DFT results

At the rev-vdW-DF2//r2SCAN+rVV10 level, the reaction AlH* + F* + H2(g) → AlH2* + HF(g) at a top Al atom (originally bonded to 5 F) on α-AlF3(01-12), five-coordinated site (1.92 nm² cell) (remark: not checked against measurements; a state may be metastable) shows a reaction energy of the ligand's uptake of 2.14 eV.

According to r2SCAN+rVV10, the reaction Zr(hfac)2* + F* + Hhfac(g) → Zr(hfac)3* + HF(g) at the added Zr atom (originally bonded to 6 F) on β-ZrF4(100) bearing one additional ZrF4 unit (1.54 nm² cell) (remark: not checked against measurements; crowded by its periodic images) has a reaction energy of the ligand's uptake of -0.29 eV.